With GGA-PBEsol, we obtain for ZrSiC2 [R3m] (constrained to the TiSiC2 lattice) a lowest optical phonon at the zone centre (negative if imaginary) of 90.60 cm⁻¹.

Calculations on CdZnSSe [R3m] with PET-MAD-S 1.6 (machine-learned potential) yield a formation energy of -0.86 eV/atom.